First-principles data

crystal	symmetry	system	theory	remark	result	expt.
AgHS	Ama2	(110)-oriented surface, 4.3 Å thick film	r2SCAN	-	IP 5.42 eV	-
Mg2PbS3	P-3m1	-	HLE17	-	calculated band gap 2.01 eV	-
In2S3	R-3c	-	HSE06	-	calculated Eg^dir 1.685 eV	In2S3 (β, I41/amd): smallest direct gap = 2.03 eV (300 K, optical)
BaCdO2	Pnma	(001)-oriented surface, 6.0 Å thick film	HSE06	-	IP 5.86 eV	-
Ba2Sn2S3O3	Fmmm	-	SCAN	doubtful	DOS near EF (about ±0.4 eV) 0.254 states/eV per atom	-
Ba2Sr2Bi2S	I4/mmm	-	PBEsol	-	volume per atom 38.9 Å³ per atom	-
InSnI3	C2/m	(001)-oriented surface, 11.6 Å thick film	HSE06	-	calculated band gap 2.27 eV	-
Mn3Ge	Pm-3n	-	HSE06	-	DOS near EF (about ±0.4 eV) 0.387 states/eV per atom; spin polarisation near the Fermi level 0.10 %; highest spin magnetic moment among all atomic sites 4.148 μ_B	Mn3Ge (D0_19, P63/mmc): ordered moment = 2.4 μB (for Mn, 77 K, composition Mn3.4Ge)
CaMg2Hf9N3	P-3m1	-	r2SCAN	-	formation energy per atom -0.60 eV/atom	-
Co2Zr3Ge4	C2/m	-	PET-OMat-S (machine-learned potential)	-	volume per atom 16.6 Å³ per atom	-
YScN2	Pmmm	-	r2SCAN	-	formation energy per atom -2.06 eV/atom	-
Ti2IrO5	C2/m	(001)-oriented surface, 9.7 Å thick film	vdW-DF2	-	net magnetization 0.12 μB per atom	-
Ti8CN3	P-4m2	neutral N-site vacancy (site 2 of 2), 24-atom cell, μi = μi(pure element)	r2SCAN	-	defect formation energy 5.02 eV	-
La4Ti3O12	R-3	Mo dopant on a Ti site (site 2 of 2), 1 out of 6	r2SCAN	doubtful: differences from other cells or methods may come from unequal k-meshes, smearings or other settings	highest spin magnetic moment among all atomic sites 1.049 μ_B	-
Ti2V2Ir	I4/mmm	(110) surface, 6.4 Å film	r2SCAN	-	surface formation energy 2.46 J m⁻²	-
Bi2O2S	Pnnm	(001)-oriented surface, 5.7 Å thick film	HSE06	-	conduction band minimum below the vacuum level 4.45 eV	-
Ba2Mg3Si4	P-1	Sr dopant on a Ba site (14-fold site), 1 out of 8	HSEsol	-	DOS near EF (about ±0.4 eV) 0.213 states/eV per atom	-
TiNi2Cu	Pmmn	(100) surface, 4.2 Å film	PBEsol	-	DOS near EF (about ±0.2 eV) 0.715 states/eV per atom	-
WTi2SnS8	C2/m	neutral W interstitial, 36-atom cell, μi = μi(pure element)	HSE06	doubtful: it includes the strain energy of another functional's geometry	defect formation energy 0.73 eV	-
SrScIn	-	thin film exposing the (100) face, about 7 Å thick, orientation given in the ordered crystal's axes, with tin in place of the outermost indium	LDA	-	electron work function 3.38 eV	-
SnGePbSi5	Cm	-	r2SCAN	doubtful: the cell and its end members may not have kept one structure	SnGeSi6–SnGePb6 mixing energy (P-42m endmembers as reference) 105.4 meV per atom	-
Y3RhPd2In2Sn	Cm	neutral Y-site vacancy (site 2 of 2), 27-atom cell, μi = μi(pure element)	PET-MAD-S 1.6 (machine-learned potential)	-	defect formation energy 3.47 eV	-
Ni3PdAu2Zn2	Fmmm	-	r2SCAN	-	crystal density 12.43 g/cm³; mean nearest-neighbour (NN) spacing 2.626 Å; lattice parameter a 7.382 Å; cell parameter along the b axis 7.472 Å; unit-cell parameter c 7.820 Å; mean bond length at the Ni site for 12-fold coordination 2.673 Å	-
Ru2PtGa3	P4/mmm	(101)-oriented surface, 8.6 Å thick film	r2SCAN	-	mean nearest-neighbour (NN) spacing 2.502 Å; geometric slab thickness excluding atomic radii 7.343 Å; min. internuclear distance 2.446 Å	-
LaCoAl	Pbcm	Rh substituting for Co, 1 in 8	vdW-DF-C09	-	DOS near EF (about ±0.4 eV) 0.775 states/eV per atom	-
MgCd4Zn3S8	Pm	neutral S-site vacancy (site 3 of 8), 32-atom host supercell	DD-r2SCANH	-	calculated largest eigenvalue gap in the neighborhood of the Fermi level 2.748 eV; calculated HOMO-LUMO energy gap ΔEHL 2.748 eV	-
Pd3Ag2S	P4132	(001) surface, 5.4 Å film	PBEsol	-	DOS near EF (about ±0.2 eV) 0.639 states/eV per atom	-
NbIrNi4	F-43m	neutral Ni-site vacancy, 24-atom host supercell	HSE03	-	DOS near EF (about ±0.4 eV) 0.461 states/eV per atom; spin polarisation near the Fermi level -8.47 %; highest spin magnetic moment among all atomic sites 1.002 μ_B	-
BaHfSe3	Cmcm	(110)-oriented surface, 10.0 Å thick film	HSE06	-	mean nearest-neighbour (NN) spacing 2.676 Å; geometric slab thickness excluding atomic radii 9.826 Å; min. internuclear distance 2.411 Å	-
Sc4Te3Se3	C2	-	PBEsol	-	formation energy per atom -1.40 eV/atom	-
Zr2AuAg	P4/mmm	neutral Zr-site vacancy, 32-atom cell, μi = μi(pure element)	PBEsol	-	defect formation energy 2.04 eV	-
LiInI4O12	-	Ti substituting for I (site 2 of 2) in a sheet, 1 in 8	r2SCAN	-	lattice parameter a 4.800 Å; cell parameter along the b axis 6.327 Å; thickness excluding van der Waals radii 7.194 Å; average nearest-neighbor distance at the 3-coordinate dopant site 1.825 Å; areal strain based on area per atom -3.730 %	-